Computed values

DFT-LDA run on Sr₂MgS₃ (P3̄m1), (101̄0) surface plane, film thickness 7.0 Å finished: ionization potential (IP) = 4.70 eV